Computed values

DFT-r2SCAN run on amorphous InGaZnO4, O atom (bonded to 2 In, 1 Ga and 1 Zn at 1.86 to 2.33 Å), defect-free, quenched sample 2 (remark: such values missed their lab check; a learned potential made the glass) finished: C_Q(¹⁷O) = 1.75 MHz, EFG asymmetry parameter η = 0.49